Computed values

Cu4MgTi (F-43m, No. 216) / LDA (remark: doubtful: it includes the strain energy of another functional's geometry) / formation energy from the elements -0.07 eV atom⁻¹